First-principles data

Task: estimate the DFT (PBEsol) result for CV2 [P-3m1].
Answer: near-Fermi-level density of states (DOS, window half-width ≈ 0.2 eV) 0.542 states/eV per atom and Fermi velocity averaged over the Fermi surface 2.150 10⁵ m/s

Q: What does rev-vdW-DF2 give for AuCNO [Cmcm] (under 8 GPa) (remark: doubtful)?
A: The harmonic average of the effective mass of holes over crystal directions is 0.167 m₀.